1. CdYKSe3 (Cmcm): r²SCAN+rVV10 occupied Se 4p band center relative to the valence band maximum -1.68 eV
2. IrLaAs2 (R-3m): r2SCAN occupied As 4s band center relative to the valence band maximum -11.82 eV, number of 4p electrons per arsenic atom in filled states 3.5, occupied As 4p band center relative to the valence band maximum -4.08 eV